Relaxed structures from a DFT study of Li on In's site in InAl3P4 (P-43m)

They can include metastable forms and reference structures, such as a clean host or a free molecule. Learned potentials proposed many of the starting structures, and made any amorphous part.

A periodic cell (Al18In5LiP24, charge -2), relaxed in r2SCAN with forces of up to 0.10 eV/Å left:
48
Lattice="-5.5794 -5.5794 5.5794 -5.5794 5.5794 5.5794 -5.5794 0 -11.1589" pbc="T T T"
Al -8.32 -0.044 -8.414
P -7.037 1.46 -7.043
In -5.583 0.003 -5.597
Al -8.416 2.825 -5.634
Al -8.418 -2.833 -5.55
P -9.772 -4.185 -4.194
P -12.539 4.19 -4.197
P -7.04 -1.454 -4.13
P -9.707 1.464 -4.128
Al -11.131 -2.833 -2.845
Al -5.579 -2.775 -2.783
Al -8.377 0.007 -2.798
Al -11.209 2.825 -2.832
Al -2.739 0.046 -2.746
P -7.038 -4.126 -1.458
P -9.71 -1.458 -1.466
P -4.106 -1.455 -1.456
P -12.625 1.46 -1.463
P -7.03 1.457 -1.455
P -9.701 4.124 -1.47
Al -8.368 -2.778 -0.002
In -11.177 0.001 -0.016
In -5.557 0.002 0.005
Al -8.368 2.807 -0.001
P -12.628 -1.453 1.448
P -9.709 1.456 1.45
P -9.699 -4.126 1.453
P -7.024 -1.454 1.459
P -4.111 1.458 1.458
P -7.032 4.127 1.463
Al -13.996 0.046 2.738
Al -11.159 -2.776 2.777
Al -5.605 -2.834 2.836
Al -8.361 0.007 2.792
Al -5.528 2.824 2.827
P -9.694 -1.458 4.123
P -4.112 -1.456 4.113
P -7.029 1.461 4.125
P -6.965 -4.186 4.188
P -4.198 4.19 4.191
Al -8.317 -2.834 5.545
Li -5.579 -5.573 5.577
In -11.149 0.004 5.586
In -5.574 -0.013 5.575
Al -8.321 2.825 5.628
P -7.042 -1.452 7.036
P -9.697 1.458 7.037
Al -8.415 -0.044 8.409

A periodic cell (Al18In5LiP24, atomic moments summing to 1 μB), relaxed in r2SCAN with forces of up to 0.14 eV/Å left:
48
Lattice="-5.5794 -5.5794 5.5794 -5.5794 5.5794 5.5794 -5.5794 0 -11.1589" pbc="T T T"
P -7.056 1.444 -7.026
Al -8.38 -2.816 -5.629
In -5.587 -0.02 -5.591
Al -8.405 2.823 -5.613
P -9.7 -4.136 -4.135
P -7.06 -1.48 -4.142
P -9.707 1.464 -4.141
Al -11.203 -2.824 -2.817
Al -8.385 -0.006 -2.813
Al -2.799 -0.042 -2.786
Al -11.177 2.828 -2.847
Al -5.587 2.773 -2.792
P -7.055 -4.142 -1.477
P -9.709 -1.487 -1.49
P -4.148 -1.478 -1.459
P -7.045 1.432 -1.454
P -12.61 1.455 -1.503
P -9.711 4.105 -1.464
P -15.31 -1.374 -1.414
Al -8.377 -2.805 -0.011
In -11.175 -0.014 -0.035
In -5.584 -0.016 0.014
Al -8.378 2.774 -0.004
P -12.608 -1.476 1.439
P -1.46 -1.385 1.418
P -9.716 1.431 1.441
P -7.04 4.112 1.447
P -9.704 -4.138 1.456
P -7.048 -1.486 1.474
P -4.154 1.456 1.48
Al -5.558 -2.827 2.801
Al -13.962 -0.045 2.764
Al -8.371 -0.002 2.798
Al -2.793 -0.01 2.775
Al -11.174 2.773 2.774
Al -5.568 2.838 2.834
P -7.078 -4.128 4.121
P -9.701 -1.476 4.119
P -4.136 -1.455 4.115
P -7.04 1.464 4.124
Li -5.594 5.514 5.549
Al -8.386 -2.805 5.61
In -11.166 -0.014 5.571
In -5.585 0.005 5.571
Al -8.353 2.815 5.588
P -7.04 -1.451 7.02
P -9.699 1.443 7.016
Al -8.389 -0.027 8.372

A periodic cell (Al18In5LiP24, charge +2), relaxed in r2SCAN:
48
Lattice="-5.5794 -5.5794 5.5794 -5.5794 5.5794 5.5794 -5.5794 0 -11.1589" pbc="T T T"
P -6.566 -0.998 -9.426
Al -8.352 0.158 -8.314
P -7.069 1.49 -6.874
Al -8.05 -2.467 -5.944
In -11.122 0.043 -5.527
In -5.529 0.016 -5.511
Al -8.363 2.88 -5.508
P -7.053 -1.473 -4.11
P -9.655 1.487 -4.1
P -10.603 -5.018 -3.994
Al -11.347 -2.883 -2.832
Al -8.38 0.004 -2.771
Al -2.736 0.061 -2.771
Al -10.993 2.815 -2.709
P -9.748 -1.548 -1.578
P -7.13 -4.13 -1.543
P -4.136 -1.417 -1.497
P -12.54 1.457 -1.533
P -15.212 -1.343 -1.365
P -7.014 1.444 -1.44
P -9.632 4.074 -1.278
Al -8.394 -2.781 -0.046
In -11.106 -0.033 -0.029
In -5.56 0.012 0.034
Al -8.255 2.764 0.102
P -7.039 -1.463 1.421
P -4.093 1.512 1.443
P -9.677 -4.075 1.494
P -12.578 -1.416 1.477
P -9.671 1.429 1.453
P -6.962 4.179 1.509
Al -11.152 -2.762 2.825
Al -5.601 -2.786 2.768
Al -14.044 -0.14 2.788
Al -8.345 -0.012 2.779
Al -11.16 2.738 2.759
Al -5.474 2.877 2.823
P -4.139 -1.383 4.049
P -9.693 -1.416 4.127
P -6.948 1.467 4.095
P -6.97 -4.076 4.183
Li -6.125 5.05 4.962
Al -8.483 2.666 5.372
Al -8.361 -2.75 5.539
In -11.193 0.038 5.519
P -7.049 -1.428 7.001
P -9.677 1.507 7.013
Al -8.369 0.018 8.348

A periodic cell (Al18In5LiP24, charge +2, atomic moments summing to 1 μB), relaxed in r2SCAN with forces of up to 0.12 eV/Å left:
48
Lattice="-5.5794 -5.5794 5.5794 -5.5794 5.5794 5.5794 -5.5794 0 -11.1589" pbc="T T T"
P -6.557 -0.976 -9.439
Al -8.323 0.146 -8.291
P -7.091 1.519 -6.857
Al -8.076 -2.512 -5.905
In -11.115 0.041 -5.526
In -5.562 0.02 -5.525
Al -8.4 2.904 -5.49
P -7.062 -1.477 -4.101
P -9.677 1.496 -4.086
P -10.532 -4.96 -3.977
Al -11.309 -2.908 -2.799
Al -8.394 0.001 -2.769
Al -2.775 0.005 -2.838
Al -11.015 2.837 -2.696
P -7.114 -4.133 -1.522
P -9.742 -1.543 -1.549
P -4.131 -1.426 -1.499
P -12.544 1.449 -1.519
P -15.231 -1.351 -1.434
P -7.021 1.434 -1.442
P -9.641 4.078 -1.267
Al -8.383 -2.783 -0.036
In -11.12 -0.044 -0.017
In -5.553 0.014 0.017
Al -8.277 2.748 0.091
P -7.028 -1.458 1.427
P -9.693 -4.076 1.481
P -12.599 -1.409 1.497
P -9.675 1.415 1.462
P -4.082 1.488 1.459
P -6.96 4.158 1.474
Al -5.536 -2.759 2.729
Al -11.166 -2.77 2.823
Al -14.062 -0.117 2.818
Al -8.341 -0.015 2.791
Al -11.163 2.73 2.761
Al -5.494 2.854 2.795
P -7.047 -4.028 4.042
P -9.68 -1.443 4.125
P -4.125 -1.388 4.069
P -6.943 1.463 4.097
Li -6.167 5.065 4.984
Al -8.417 2.719 5.392
In -11.164 0.037 5.518
Al -8.355 -2.754 5.583
P -7.017 -1.444 7.016
P -9.64 1.514 6.989
Al -8.348 0.025 8.326

A periodic cell (Al18In5LiP24, charge +4), relaxed in r2SCAN with forces of up to 0.11 eV/Å left:
48
Lattice="-5.5794 -5.5794 5.5794 -5.5794 5.5794 5.5794 -5.5794 0 -11.1589" pbc="T T T"
P -7.226 -1.653 -9.486
Al -8.424 0.015 -8.284
P -7.005 1.441 -7.03
Al -8.413 -2.788 -5.578
In -5.566 -0.029 -5.526
Al -8.315 2.78 -5.537
P -9.771 -4.193 -4.211
P -7.072 -1.458 -4.134
P -9.681 1.461 -4.132
Al -11.164 -2.82 -2.833
Al -5.617 -2.788 -2.81
Al -2.794 -0.052 -2.782
Al -8.358 -0.006 -2.788
Al -11.031 2.806 -2.767
P -15.101 -1.584 -1.631
P -7.078 -4.1 -1.499
P -9.701 -1.468 -1.496
P -4.16 -1.447 -1.456
P -12.645 1.526 -1.506
P -7.038 1.484 -1.461
P -9.677 4.162 -1.438
Al -8.379 -2.789 -0.013
In -11.119 -0.003 -0.036
In -5.618 0.001 0.006
Al -8.357 2.8 -0.009
P -12.591 -1.424 1.433
P -9.705 1.503 1.44
P -7.033 4.147 1.437
P -9.683 -4.103 1.475
P -7.064 -1.455 1.458
P -4.104 1.46 1.477
Al -13.969 -0.018 2.741
Al -11.146 -2.782 2.79
Al -5.604 -2.791 2.797
Al -8.388 0.003 2.769
Al -5.647 2.797 2.761
P -7.057 -4.133 4.133
P -9.694 -1.44 4.114
P -7.054 1.47 4.116
P -4.194 -1.465 4.159
In -11.198 -0.007 5.503
Al -8.428 2.772 5.518
Li -5.649 5.26 5.536
Al -8.376 -2.778 5.581
In -5.603 0.055 5.589
P -7.029 -1.46 7.022
P -9.764 1.457 7.017
Al -8.345 0.062 8.297

A periodic cell (Al18In5LiP24, charge -1, atomic moments summing to 0.5 μB), relaxed in r2SCAN with forces of up to 0.11 eV/Å left:
48
Lattice="-5.5794 -5.5794 5.5794 -5.5794 5.5794 5.5794 -5.5794 0 -11.1589" pbc="T T T"
P -7.05 1.469 -7.029
Al -8.412 -2.845 -5.574
In -5.597 -0.003 -5.592
Al -8.397 2.847 -5.605
P -9.739 -4.209 -4.157
P -7.054 -1.471 -4.137
P -9.704 1.476 -4.136
Al -11.146 -2.842 -2.834
Al -5.584 -2.786 -2.79
Al -8.376 0.005 -2.806
Al -2.772 0.025 -2.779
Al -11.168 2.843 -2.825
P -7.027 -4.128 -1.451
P -9.703 -1.469 -1.479
P -4.128 -1.445 -1.467
P -12.605 1.472 -1.48
P -7.035 1.451 -1.458
P -9.695 4.129 -1.455
P -15.302 -1.369 -1.431
Al -8.369 -2.788 -0.002
In -11.16 -0.001 -0.023
In -5.577 0 0.014
Al -8.366 2.795 0
P -9.71 -4.128 1.447
P -1.438 -1.374 1.438
P -7.035 4.136 1.449
P -7.032 -1.466 1.471
P -12.608 -1.445 1.458
P -9.703 1.451 1.452
P -4.134 1.473 1.469
Al -11.153 -2.784 2.784
Al -5.598 -2.847 2.827
Al -13.96 0.021 2.776
Al -8.359 0.008 2.799
Al -2.791 -0.001 2.785
Al -5.56 2.849 2.821
P -9.681 -1.469 4.127
P -4.129 -1.469 4.122
P -7.027 1.477 4.129
P -6.999 -4.211 4.161
Al -8.325 -2.843 5.561
In -11.132 -0.001 5.582
In -5.575 0.001 5.574
Al -8.338 2.846 5.593
Li -5.579 5.557 5.573
P -7.027 -1.463 7.023
P -9.682 1.47 7.028
Al -8.369 -0.013 8.37

A periodic cell (Al18In5LiP24, charge +1, atomic moments summing to 0.5 μB), relaxed in r2SCAN with forces of up to 0.12 eV/Å left:
48
Lattice="-5.5794 -5.5794 5.5794 -5.5794 5.5794 5.5794 -5.5794 0 -11.1589" pbc="T T T"
P -6.54 -0.974 -9.426
Al -8.333 0.157 -8.316
P -7.098 1.503 -6.857
Al -8.084 -2.496 -5.934
In -11.125 0.027 -5.534
In -5.556 0.017 -5.535
Al -8.407 2.896 -5.523
P -7.068 -1.483 -4.112
P -9.678 1.49 -4.098
P -10.535 -4.947 -3.92
Al -11.344 -2.894 -2.8
Al -8.396 0.005 -2.776
Al -2.729 0.088 -2.789
Al -11.006 2.832 -2.698
P -9.749 -1.54 -1.558
P -7.121 -4.127 -1.524
P -4.122 -1.415 -1.521
P -12.555 1.45 -1.534
P -15.248 -1.358 -1.4
P -7.016 1.436 -1.447
P -9.629 4.061 -1.257
Al -8.397 -2.78 -0.034
In -11.129 -0.037 -0.025
In -5.548 0.002 0.013
Al -8.254 2.753 0.108
P -7.033 -1.455 1.415
P -4.085 1.491 1.422
P -9.702 -4.086 1.472
P -12.607 -1.417 1.482
P -9.678 1.418 1.457
P -6.959 4.173 1.499
Al -11.161 -2.763 2.811
Al -5.609 -2.801 2.763
Al -14.056 -0.128 2.821
Al -8.344 -0.017 2.785
Al -11.16 2.739 2.762
Al -5.451 2.865 2.804
P -4.14 -1.387 4.037
P -9.694 -1.428 4.124
P -6.941 1.465 4.086
P -6.969 -4.101 4.153
Li -6.068 5.109 5.019
Al -8.433 2.711 5.378
Al -8.34 -2.78 5.517
In -11.171 0.043 5.528
P -7.045 -1.444 6.998
P -9.652 1.522 7.003
Al -8.382 -0.01 8.342

A periodic cell (Al18In5LiP24, charge +1, atomic moments summing to 1.5 μB), relaxed in r2SCAN:
48
Lattice="-5.5794 -5.5794 5.5794 -5.5794 5.5794 5.5794 -5.5794 0 -11.1589" pbc="T T T"
P -7.036 1.46 -7.036
Al -8.383 -2.803 -5.613
In -5.578 -0.013 -5.58
Al -8.368 2.791 -5.56
P -9.729 -4.15 -4.17
P -7.052 -1.472 -4.145
P -9.697 1.439 -4.138
Al -11.179 -2.808 -2.827
Al -8.365 -0.015 -2.804
Al -2.782 -0.02 -2.791
Al -11.112 2.788 -2.803
Al -5.577 2.775 -2.798
P -7.049 -4.128 -1.489
P -9.7 -1.483 -1.491
P -4.145 -1.457 -1.477
P -7.039 1.446 -1.465
P -12.612 1.466 -1.489
P -9.697 4.128 -1.465
Al -8.37 -2.803 -0.018
In -11.152 -0.016 -0.035
In -5.591 -0.01 -0.004
Al -8.373 2.78 -0.016
P -9.695 -4.128 1.45
P -12.599 -1.456 1.441
P -9.707 1.444 1.432
P -7.044 4.13 1.427
P -7.041 -1.478 1.455
P -1.513 -1.505 1.491
P -4.138 1.468 1.461
Al -5.567 -2.808 2.789
Al -13.962 -0.02 2.752
Al -8.379 -0.017 2.77
Al -2.805 0.027 2.795
Al -11.17 2.777 2.76
Al -5.632 2.796 2.778
P -7.019 -4.149 4.133
P -9.693 -1.478 4.107
P -4.128 -1.458 4.107
P -7.047 1.436 4.106
In -11.164 -0.014 5.539
Al -8.383 2.784 5.522
Al -8.362 -2.804 5.583
In -5.583 0.002 5.564
Li -5.599 5.489 5.576
P -7.043 -1.452 7.021
P -9.712 1.457 7.005
Al -8.369 0.024 8.339
P -9.677 -1.482 9.658

A periodic cell (Al18In5LiP24, charge +3, atomic moments summing to 0.5 μB), relaxed in r2SCAN with forces of up to 0.14 eV/Å left:
48
Lattice="-5.5794 -5.5794 5.5794 -5.5794 5.5794 5.5794 -5.5794 0 -11.1589" pbc="T T T"
P -6.443 -0.843 -9.355
Al -8.323 0.195 -8.293
P -7.079 1.545 -6.845
Al -8.062 -2.483 -5.925
In -11.105 0.029 -5.531
In -5.546 0.022 -5.524
Al -8.367 2.881 -5.431
P -7.067 -1.465 -4.111
P -12.592 -1.44 -4.142
P -9.684 1.485 -4.079
P -10.489 -4.909 -3.88
Al -11.305 -2.836 -2.758
Al -8.381 0.009 -2.765
Al -2.785 -0.005 -2.837
Al -10.99 2.844 -2.7
P -7.107 -4.12 -1.522
P -9.726 -1.522 -1.539
P -15.156 -1.433 -1.484
P -4.152 -1.422 -1.504
P -12.537 1.468 -1.527
P -7.012 1.443 -1.446
P -9.618 4.079 -1.261
Al -8.384 -2.787 -0.04
In -11.108 -0.027 -0.022
In -5.57 0.017 0.017
Al -8.284 2.728 0.094
P -7.031 -1.463 1.417
P -9.681 -4.077 1.487
P -12.568 -1.397 1.505
P -9.678 1.413 1.473
P -4.092 1.501 1.455
P -6.988 4.149 1.48
Al -5.541 -2.733 2.724
Al -11.181 2.736 2.738
Al -11.149 -2.773 2.826
Al -13.998 -0.126 2.844
Al -8.349 -0.039 2.772
Al -5.549 2.824 2.769
P -7.07 -3.997 4.04
P -4.112 -1.371 4.048
P -9.688 -1.435 4.132
P -6.955 1.43 4.094
Li -6.192 4.968 4.951
Al -8.629 2.512 5.247
In -11.208 0.008 5.516
Al -8.374 -2.729 5.597
P -9.699 1.476 7.005
Al -8.322 0.055 8.31

A periodic cell (Al18In5LiP24, charge -1, atomic moments summing to 0.5 μB), relaxed in r2SCAN with forces of up to 0.13 eV/Å left:
48
Lattice="-5.5794 -5.5794 5.5794 -5.5794 5.5794 5.5794 -5.5794 0 -11.1589" pbc="T T T"
P -6.985 -1.343 -9.736
P -7.071 1.483 -7.016
Al -8.4 -2.755 -5.62
In -5.589 0.043 -5.577
Al -8.424 2.858 -5.605
P -9.702 -4.067 -4.104
P -7.069 -1.422 -4.123
P -9.726 1.503 -4.121
Al -11.239 -2.764 -2.807
Al -5.594 -2.739 -2.779
Al -8.399 0.047 -2.793
Al -11.216 2.861 -2.822
Al -2.758 0.081 -2.722
P -7.062 -4.084 -1.454
P -9.732 -1.435 -1.473
P -12.634 1.491 -1.474
P -4.135 -1.409 -1.443
P -15.34 -1.334 -1.36
P -7.052 1.491 -1.442
P -9.722 4.146 -1.445
Al -8.396 -2.748 0.011
In -11.192 0.038 -0.008
Li -0.086 0.005 -0.033
In -5.579 0.051 0.026
Al -8.377 2.836 0.022
P -9.717 -4.089 1.475
P -12.629 -1.429 1.455
P -7.055 -1.41 1.461
P -9.728 1.489 1.458
P -4.14 1.517 1.481
P -7.053 4.176 1.483
Al -5.642 -2.783 2.833
Al -11.173 -2.747 2.8
Al -13.975 0.005 2.789
Al -8.382 0.047 2.808
Al -2.779 0.009 2.759
Al -5.563 2.884 2.855
P -9.723 -1.41 4.135
P -4.152 -1.407 4.107
P -7.051 1.511 4.139
P -6.991 -4.117 4.211
Al -8.363 -2.778 5.558
In -11.167 0.044 5.604
In -5.598 0.039 5.582
Al -8.342 2.877 5.633
P -7.081 -1.397 7.032
P -9.723 1.518 7.048
Al -8.437 0.012 8.405

A periodic cell (Al36In11LiP48, charge -2), relaxed in r2SCAN:
96
Lattice="5.5794 11.1589 5.5794 5.5794 5.5794 -11.1589 -5.5794 11.1589 -5.5794" pbc="T T T"
P 1.452 15.279 -12.631
Al 2.777 13.951 -11.172
In 0 16.743 -11.186
Al 2.792 19.531 -11.168
P 4.124 9.689 -9.705
P 1.458 12.61 -9.704
P -1.449 15.284 -9.714
P 4.13 15.273 -9.711
P 1.461 18.192 -9.701
P 4.131 20.86 -9.708
Al 5.621 8.317 -8.42
Al 2.792 11.14 -8.378
Al -0.011 13.935 -8.369
Al 5.594 13.953 -8.359
Al 2.795 16.727 -8.373
Al 5.593 19.53 -8.368
Al 2.793 22.314 -8.365
Al 5.531 25.147 -8.418
P 4.114 7.037 -7.055
P 1.445 9.704 -7.029
P 7.027 9.696 -7.042
P -1.476 12.616 -7.045
P 4.118 12.613 -7.043
P 1.449 15.28 -7.037
P 7.053 15.276 -7.032
P 4.121 18.192 -7.042
P 1.453 20.858 -7.03
P 7.044 20.856 -7.026
P 4.122 23.775 -7.038
Al 2.79 8.356 -5.59
In -0.026 11.164 -5.58
In 5.593 11.162 -5.583
Al 2.79 13.947 -5.58
In -0.003 16.741 -5.568
In 5.603 16.739 -5.583
Al 2.797 19.525 -5.57
Al 8.418 19.474 -5.62
In 5.574 22.312 -5.59
Al -2.84 13.897 -5.538
Al 8.417 13.988 -5.53
P -4.189 12.551 -4.189
P 9.765 15.342 -4.187
P 1.455 7.031 -4.123
P -1.472 9.7 -4.13
P 4.123 9.701 -4.132
P 1.459 12.613 -4.119
P 7.038 12.613 -4.12
P -1.462 15.276 -4.133
P 4.13 15.279 -4.129
P 1.46 18.192 -4.121
P 7.051 18.189 -4.12
P 4.129 20.865 -4.122
Al 2.781 5.561 -2.789
Al -0.014 8.372 -2.802
Al 5.579 8.367 -2.79
Al 2.787 11.147 -2.785
Al -2.842 11.196 -2.843
Al 5.589 13.946 -2.783
Al -0.009 13.951 -2.788
Al -2.777 16.733 -2.777
Al 2.795 16.735 -2.788
Al 8.414 16.683 -2.837
Al 5.583 19.514 -2.801
Al 0.051 19.568 -2.743
Al 2.743 22.263 -2.746
P 1.455 4.109 -1.457
P -1.463 7.031 -1.463
P 4.116 7.033 -1.463
P 1.449 9.693 -1.451
P -1.467 12.609 -1.467
P 4.118 12.613 -1.459
P 1.453 15.28 -1.451
P 7.038 15.285 -1.452
P -1.461 18.212 -1.462
P 4.121 18.196 -1.458
P 1.394 20.921 -1.395
In -0.002 5.564 -0.003
Al 2.8 8.373 0.014
In 0 11.176 -0.001
In 5.577 11.159 0.022
Al 8.359 13.935 0.003
Al 2.791 13.95 0.012
In 5.569 16.732 -0.006
In -0.001 16.764 -0.003
Al 2.741 19.567 -0.049
Li 0 22.309 -0.001
P 1.46 7.029 1.459
P 4.128 9.697 1.471
P 1.465 12.607 1.465
P 7.04 12.61 1.47
P 4.133 15.277 1.463
P 1.457 18.207 1.458
Al 2.842 11.196 2.841
Al 5.539 13.895 2.837
Al 2.777 16.732 2.776
P 4.188 12.551 4.187

A periodic cell (Al36In11LiP48, atomic moments summing to 1 μB), relaxed in r2SCAN with forces of up to 0.10 eV/Å left:
96
Lattice="5.5794 11.1589 5.5794 5.5794 5.5794 -11.1589 -5.5794 11.1589 -5.5794" pbc="T T T"
Al 0.017 13.966 -13.961
P 1.46 15.282 -12.604
In -0.006 11.17 -11.158
Al 2.795 13.953 -11.154
In -0.004 16.746 -11.165
Al 2.783 19.532 -11.168
P 4.116 9.71 -9.724
P 1.457 12.621 -9.701
P -1.459 15.292 -9.708
P 4.125 15.295 -9.702
P 1.452 18.203 -9.705
P 4.119 20.869 -9.712
Al 2.798 5.606 -8.398
Al -0.004 8.38 -8.369
Al 5.551 8.351 -8.405
Al 2.793 11.158 -8.378
Al -0.001 13.962 -8.375
Al 5.582 13.962 -8.37
Al 2.786 16.748 -8.368
Al 5.581 19.541 -8.374
Al 2.786 22.326 -8.378
Al -2.821 11.173 -8.342
Al 8.405 16.794 -8.329
P 7.025 9.69 -7.06
P 4.112 7.043 -7.036
P 1.453 9.714 -7.038
P -1.453 12.627 -7.046
P 4.118 12.627 -7.043
P 1.45 15.296 -7.031
P 7.034 15.304 -7.046
P 9.766 18.137 -6.961
P 4.117 18.211 -7.038
P 1.449 20.875 -7.039
P 7.031 20.868 -7.029
P 4.121 23.784 -7.045
Al 2.788 2.795 -5.58
In 0.002 5.587 -5.577
Al -2.796 8.391 -5.573
Al 2.784 8.38 -5.582
In -0.002 11.171 -5.582
In 5.581 11.167 -5.598
Al -2.813 13.932 -5.597
Al 2.786 13.959 -5.579
Al 8.383 13.983 -5.601
In -0.006 16.755 -5.568
In 5.58 16.753 -5.582
Al 2.779 19.542 -5.579
Al 8.399 19.503 -5.626
P 1.463 7.04 -4.12
P -1.437 9.703 -4.119
P 4.126 9.714 -4.13
P -4.11 12.598 -4.114
P 1.458 12.623 -4.123
P 7.044 12.632 -4.138
P -1.469 15.276 -4.132
P 4.121 15.296 -4.129
P 9.717 15.285 -4.12
P 1.447 18.221 -4.104
P 7.033 18.218 -4.132
P 4.103 20.872 -4.112
Al 2.788 5.579 -2.784
Al 0.01 8.373 -2.782
Al 5.577 8.378 -2.792
Al -2.788 11.147 -2.793
Al 2.795 11.168 -2.789
Al -0.004 13.954 -2.792
Al 5.577 13.959 -2.8
Al 2.785 16.748 -2.788
Al -0.005 19.58 -2.756
P 1.446 4.131 -1.456
P -1.459 7.043 -1.46
P 4.12 7.047 -1.454
P 1.465 9.714 -1.45
P -1.455 12.62 -1.457
P 4.123 12.63 -1.457
P 1.452 15.291 -1.457
P 7.043 15.289 -1.473
P -1.462 18.203 -1.467
P 4.12 18.204 -1.455
P 1.445 20.89 -1.398
In 0.004 5.594 0.001
Al 2.798 8.386 0.012
In 0.01 11.173 0.007
In 5.581 11.175 0.007
Al 2.79 13.964 0.007
In -0.004 16.753 -0.004
P 1.461 7.048 1.46
P 4.12 9.729 1.465
P 1.462 12.627 1.461
P 7.029 12.632 1.466
P 4.138 15.283 1.461
P 1.464 18.194 1.458
Al 2.786 5.579 2.784
Al 5.542 13.919 2.834
Al 2.79 16.735 2.787
Li 5.563 11.176 5.547

A periodic cell (Al36In11LiP48, charge -1, atomic moments summing to 0.5 μB), relaxed in r2SCAN with forces of up to 0.16 eV/Å left:
96
Lattice="5.5794 11.1589 5.5794 5.5794 5.5794 -11.1589 -5.5794 11.1589 -5.5794" pbc="T T T"
P 1.383 18.128 -15.324
Al 0.02 13.962 -13.963
P 1.467 15.288 -12.612
In -0.006 11.161 -11.155
Al 2.788 13.95 -11.157
In 0.001 16.743 -11.169
Al 2.794 19.537 -11.164
P 4.131 9.7 -9.704
P 1.455 12.616 -9.695
P -1.455 15.284 -9.701
P 4.131 15.287 -9.706
P 1.46 18.198 -9.703
P 4.127 20.87 -9.706
Al 2.831 5.606 -8.407
Al 5.629 8.343 -8.412
Al 2.798 11.147 -8.376
Al -0.016 13.935 -8.358
Al 5.589 13.955 -8.368
Al 2.79 16.735 -8.369
Al 0.003 19.529 -8.369
Al 5.59 19.536 -8.374
Al 2.792 22.323 -8.372
P 4.137 7.058 -7.042
P 1.453 9.709 -7.032
P 7.036 9.707 -7.034
P -1.484 12.618 -7.025
P 4.122 12.622 -7.04
P 1.451 15.278 -7.036
P 7.042 15.295 -7.045
P 9.758 18.133 -6.968
P 4.122 18.203 -7.043
P 1.451 20.871 -7.035
P 7.039 20.863 -7.029
P 4.122 23.783 -7.038
Al 2.785 2.789 -5.573
In 0.005 5.592 -5.587
Al 2.796 8.371 -5.585
In -0.018 11.165 -5.576
In 5.59 11.171 -5.587
Al 2.788 13.948 -5.577
Al 8.396 13.97 -5.599
In -0.01 16.734 -5.575
In 5.59 16.748 -5.586
Al 2.786 19.529 -5.579
Al 8.422 19.5 -5.625
Al -2.851 13.901 -5.532
P 1.464 7.041 -4.119
P -1.467 9.706 -4.123
P 4.131 9.712 -4.124
P 1.455 12.618 -4.12
P 7.047 12.629 -4.128
P -1.465 15.272 -4.128
P 4.128 15.288 -4.133
P 9.728 15.271 -4.136
P 1.453 18.191 -4.131
P 7.044 18.213 -4.139
P 4.099 20.869 -4.11
Al 2.78 5.567 -2.778
Al -0.007 8.378 -2.795
Al -2.829 11.202 -2.829
Al 2.792 11.162 -2.788
Al -0.006 13.956 -2.786
Al 5.589 13.96 -2.797
Al -2.784 16.73 -2.788
Al 2.792 16.743 -2.796
Al 5.581 19.529 -2.797
Al 0.03 19.555 -2.769
Al 2.727 22.296 -2.734
P -1.46 7.039 -1.461
P 4.12 7.039 -1.459
P 1.454 9.708 -1.453
P -1.462 12.621 -1.462
P 4.126 12.629 -1.462
P 1.456 15.291 -1.458
P 7.058 15.295 -1.474
P -1.454 18.197 -1.476
P 4.125 18.198 -1.464
P 1.451 4.114 -1.446
P 1.385 20.875 -1.392
Li 0 0.016 -0.011
In 0.001 5.578 0.002
Al 2.795 8.378 0.007
In 0.002 11.181 0
In 5.573 11.168 0.011
Al 2.79 13.961 0.004
In -0.001 16.756 -0.005
Al 2.763 19.555 -0.028
P 1.464 7.037 1.46
P 4.125 9.706 1.462
P 1.467 12.621 1.458
P 7.026 12.621 1.468
P 4.141 15.276 1.457
P 1.47 18.191 1.453
Al 2.838 11.208 2.826
Al 5.54 13.908 2.844
Al 2.791 16.731 2.783
